formula; case; functional; remark; result
thermal ALD of CuAl2 on Al-terminated θ-CuAl2(001) from Cu(hfac)(cod), then Al(CH3)3, then H2; doses: 10 Pa for 2 s then 100 Pa for 10 s then 100 Pa for 10 s, with 5 s purges, cod: 1,5-cyclooctadiene, hfac: hexafluoroacetylacetonate; a mean-field microkinetic model on r²SCAN+rVV10//rev-vdW-DF2 (worse than guessing on published processes); "this model missed its lab check; the precursor already loosens a ligand as it lands; the model has no sink for the precursor's carbon, so any that stays limits growth; saturation is unsure, as dense layers rebuild the surface; no growth of CuAl2, with solid Al2O3 favoured; that may be false, as this functional puts deposition too far uphill"; "net Al growth per cycle (100 °C) 0.00 atoms/nm²; net Cu growth per cycle (100 °C) 0.00 atoms/nm²"
thermal ALD of CuAl on Al/Cu-terminated η2-CuAl(001) (axes b < c < a) from [Cu(Me-amd)]2, then AlI3, then H2; doses: 10 Pa for 2 s then 100 Pa for 10 s then 100 Pa for 10 s, with 5 s purges, Me-amd: N,N'-dimethylacetamidinate; a mean-field microkinetic model on rev-vdW-DF2 (worse than guessing on published processes); "this model missed its lab check; growth from the precursor alone may be false; the precursor already loosens a ligand as it lands; the model has no sink for the precursor's carbon, so any that stays limits growth; self-limited growth, off the film's composition, with solid C favoured"; "net Al growth per cycle (200 °C) 0.00 atoms/nm²; net Cu growth per cycle (200 °C) 2.5 atoms/nm²"